DFT results

Crystal	Space group	System	Functional	Result
AlCa2LaN	P4/mmm	neutral La-on-Ca antisite defect (La_Ca), calculated in a cell of 30 atoms	r2SCAN	density of states within about 0.4 eV of the Fermi level 0.660 states/eV per atom
Co3Ge8Ni	C2	neutral Ge self-interstitial (Ge_i), calculated in a cell of 36 atoms	LDA	density of states within about 0.4 eV of the Fermi level 0.360 states/eV per atom
Ca4IrCu	C2/c	(001) surface, 8.0 Å film	HISS	density of states within about 0.2 eV of the Fermi level 0.558 states/eV per atom
BrSbSr2 (11-20) surface	R-3m	9.5 Å slab	HSE06	ionization potential 4.05 eV
ordered GaAs0.625Sb0.375	Pmm2	neutral As monovacancy (V_As) (site 3 of 4), 32-atom simulation cell, with respect to the elemental phases	PBEsol	defect formation energy 3.05 eV
BC3Sc3 (110) surface	P4/mmm	9.3 Å slab	SevenNet-l3i5 (machine-learned potential)	surface energy 1.10 J/m²
CoNi6Pt	Pmm2	-	EAM (force field)	volume 11.1 Å³ per atom
Fe2RuZr3	P4/mmm	-	PET-OMat-S (machine-learned potential)	lowest optical phonon at the zone centre (negative if imaginary) 74.58 cm⁻¹